Within r2SCAN, PbPt2Y2Gd3 [I-42m] (species: H2) is found to have an energy released on H2 uptake of 2.10 eV per molecule and a first-step H2 uptake by mass of 0.09 %.

Within r2SCAN, Ni2Gd3 [R-3] (species: H2) is found to have an energy released on H2 uptake of 2.20 eV per molecule and a first-step H2 uptake by mass of 0.34 %.